DFT results

Crystal & Space group & Case & Method & Remark & Substitutional energy [eV] \\
\hline
L12 AuCu3 & - & Si_Cu, 1 of 24 replaced & r2SCAN+rVV10 & - & 0.16 \\
Cd5ZnS5Se & R3 & Te_S (site 3 of 3), 1 of 10 replaced & r2SCAN & - & 0.83 \\
PdNiAu2Sn4 & P2/m & Ge substituting for Sn (6-fold site), 1 in 16 & MACE-MPA-0 (machine-learned potential) & - & 0.41 \\
1T-titanium(IV) telluride & - & Nb_Ti, 1 of 9 replaced & mBEEF & doubtful: it includes the strain energy of another functional's geometry & 1.06 \\
TiRuSi & Pnma & Hf_Ti, 1 of 8 replaced & BLYP & doubtful: it includes the strain energy of another functional's geometry & -0.16 \\
hafnium digermanide (HfGe2) & C2/c & Ta_Hf, 1 of 10 replaced & r2SCAN+SOC & doubtful: it includes the strain energy of another functional's geometry & 1.53 \\
B2 RuAl & Pm-3m & Au substituting for Al, 1 in 16 & TM & - & 2.69 \\
La2ZnO4 & P-1 & Se_O (site 4 of 4), 1 of 16 replaced & SevenNet-l3i5+D3(BJ) (machine-learned potential) & - & 2.36 \\
Y2IrGa3 & P6_3/mmc & Ge_Ga, 1 of 18 replaced & PET-MAD-S 1.6 (machine-learned potential) & - & 0.21 \\
n = 2 Ruddlesden–Popper Sr3Ti2O7 & - & S_O (site 1 of 3), 1 of 28 replaced & r2SCAN+rVV10 & - & 4.19 \\
SrVP2O8 & C2/m & N substituting for O (site 2 of 3), 1 in 24 & r2SCAN & doubtful: the cell isn't fully relaxed & 5.32 \\
tantalum(IV) sulfide (TaS2) & R-3m & Li_Ta, 1 of 8 replaced & r2SCAN+rVV10 & - & 1.26 \\